DFT (r2SCAN) predicts that La$_2$MgRhSr (P4/mmm) has an electron population outside the atomic regions per formula unit of 0.04. DFT (r2SCAN) predicts that Ag$_3$LiSr$_4$ (Pmm2) has an electron population outside the atomic regions per formula unit of 0.52. DFT (r2SCAN) gives Ba$_4$Ca$_2$Sr (R$\bar{3}$m) an electron population outside the atomic regions per formula unit of 0.14. DFT (r2SCAN) gives Pd$_2$Sr$_3$ (R$\bar{3}$) an electron population outside the atomic regions per formula unit of 0.05.